Simulation summary

DFT (PBEsol) predicts that a (110)-oriented tetragonal Fe-Ni-Zn compound FeNiZn2 surface in P4/mmm (3.7-Å-thick slab) has a net magnetic moment of 0.6 μB/atom.

r2SCAN meta-GGA gives a (100) slab of orthorhombic molybdenum manganese boride (MoMn2B4) in Immm (7.5-Å-thick slab) a net magnetic moment of 0.7 μB/atom.

DFT (PBEsol) predicts that cubic Co-In compound Co3In in Pm-3m has a net magnetic moment of 1.0 μB/atom.

rVV10 gives a 2D sheet of monoclinic palladium copper bromide (PdCuBr6) in C2/m (layer count 1) a net magnetic moment of 0.1 μB/atom.

DFT (PBEsol) predicts that the (10-10) surface of Fe2Ge in P-62m (11.4 Å film) has a net magnetic moment of 1.4 μB/atom.

r²SCAN+rVV10 predicts that tetragonal Fe-Cu compound FeCu8 in I4/mmm (remark: not the ground state) has a net magnetic moment of 0.3 μB/atom.

PBEsol+SOC gives the (100) surface of Ta2VO6 in P42/mnm (7.1 Å film) (remark: not the ground state) a net magnetic moment of 0.3 μB/atom.

r2SCAN meta-GGA predicts that the (010) surface of Na2UO3 in C2/m (10.2 Å film) has a net magnetic moment of 0.3 μB/atom.

HISS gives triclinic VZrHfTe2Se4 in P1 a net magnetic moment of 0.2 μB/atom.

DFT-LDA gives rhombohedral Nb-V-Sn compound Nb4VSn2 in R-3m a net magnetic moment of 0.1 μB/atom.

HSE12s gives tetragonal neptunium diarsenide (NpAs2) in P4/nmm a net magnetic moment of 1.0 μB/atom.

DFT (PBEsol) predicts that Ba2CuP2O8 in C2/m (remark: not the ground state) has a net magnetic moment of 0.1 μB/atom.